According to TM, Sb substituting for As in CeNiAs (P-6m2) (1 in 8) has a total spin magnetic moment of the cell of 6.142 Bohr magnetons and a largest single-site spin moment (m_max) of 0.642 Bohr magnetons.